First-principles data

| Formula | Symmetry | Method | Remark | net magnetization [Bohr magnetons per atom] | measured |
|---|---|---|---|---|---|
| Au<sub>3</sub>NiO<sub>6</sub> | #65 | r2SCAN | - | 0.0 | - |
| Ga<sub>3</sub>Ca<sub>2</sub>Si | #25 | r²SCAN+rVV10 | - | 0.0 | - |
| SnNi | #59 | r2SCAN | - | 0.0 | - |
| Mo<sub>4</sub>P<sub>7</sub>O<sub>24</sub> | #2 | r²SCAN+U | - | 0.0 | - |
| BeNb<sub>4</sub>C<sub>2</sub> | #12 | r2SCAN | - | 0.0 | - |
| Ba2La2Se5 | Cmcm | r²SCAN+rVV10 | - | 0.0 | - |
| La<sub>5</sub>Sb<sub>4</sub>Te | #71 | r²SCAN+rVV10 | - | 0.0 | - |
| melilite-type ZnBa<sub>2</sub>Ge<sub>2</sub>O<sub>7</sub> | - | r2SCAN | - | 0.0 | - |
| Nb<sub>2</sub>CaN<sub>4</sub> | #62 | r2SCAN | - | 0.0 | - |
| Pd<sub>9</sub>Zr<sub>2</sub>Y | #123 | r2SCAN | - | 0.0 | - |
| Mo<sub>3</sub>RbS<sub>3</sub> | #176 | PBEsol | - | 0.0 | - |
| neodymium ferroborate | #155 | r²SCAN+U | 4f moments left out | 0.0 | - |
| AuCu<sub>2</sub>Th<sub>2</sub> | #127 | r2SCAN | - | 0.0 | - |
| Ga<sub>2</sub>CuY | #65 | r2SCAN | - | 0.0 | - |
| GaSb3O6 | Cmc21 | HSE06 | - | 0.0 | - |
| Ni<sub>5</sub>Zn<sub>4</sub>Te<sub>3</sub>O<sub>18</sub> | #15 | r²SCAN+U | the magnetic order is undecided | 0.0 | - |
| Pd<sub>8</sub>Co | #139 | r2SCAN | - | 0.5 | - |
| RhFe<sub>3</sub> | #225 | r2SCAN | - | 2.4 | Fe0.75Rh0.25 (alloy): saturation moment per atom = 2.39 μB (0 K) |
| Ca<sub>4</sub>N<sub>2</sub>S | #63 | r²SCAN+rVV10 | - | 0.0 | - |
| SnFeLiO<sub>4</sub> | #74 | HSE06 | - | 0.0 | - |
| GeVO(PO4) | Pna21 | HSE06 | - | 0.0 | - |
| NiLaGe<sub>2</sub> | #63 | r2SCAN | - | 0.0 | - |
| Co<sub>4</sub>Fe<sub>3</sub>Si | #139 | PBEsol | - | 1.7 | - |
| CdMgSeS | #29 | HSE06 | - | 0.0 | - |
| calcium tungstate | #88 | r2SCAN | - | 0.0 | - |
| SnSiO<sub>3</sub> | #13 | HSE06 | - | 0.0 | - |
| Mn<sub>3</sub>W<sub>2</sub>Si | #194 | r2SCAN | - | 0.0 | - |
| W<sub>5</sub>Ta<sub>2</sub> | #166 | r2SCAN | - | 0.0 | - |
| titanium(IV) carbonate | #14 | HSEsol | - | 0.0 | - |
| Ag<sub>5</sub>Sb | #65 | r²SCAN+rVV10 | - | 0.0 | - |
| Bi<sub>8</sub>Ni<sub>8</sub>HfPr<sub>7</sub> | #216 | HSE06 | 4f moments left out | 0.0 | - |
| Dy4Fe2N7 | C2/m | r2SCAN | 4f moments left out | 0.0 | - |